DFT results

* H interstitial defect in the vicinity of the orthorhombic HfO₂(100)/a-SiO₂ interface, on the a-SiO₂ side, 6.4 Å from interface 1, bonds: 1 O at charge +1, 1 Si at charge -1: TASK (remark: one site in one model; its depth differs with its charge; the same calculation in HSE06 missed its lab check) transition level above valence band of orthorhombic HfO2 (+1/-1) 3.57 eV
* H interstitial defect in the vicinity of the orthorhombic HfO₂(100)/a-Al₂O₃ interface, on the a-Al₂O₃ side, 3.5 Å from interface 1, bonds: 1 O at charge +1, 2 Al at charge -1: r2SCAN (remark: one site in one model; a metastable level in HSE06; its depth differs with its charge; the same calculation in HSE06 missed its lab check) transition level above valence band of orthorhombic HfO2 (+1/0) 4.82 eV